Calculated properties

Ca4Ag2BiSbS8 (space group C2/m, No. 12) by DFT-HSE06 (remark: doubtful: the cell and its end members may not have kept one structure) => energy of mixing from Ca2AgBiS4 and Ca2AgSbS4 in the P2/m structure 0.672 meV/atom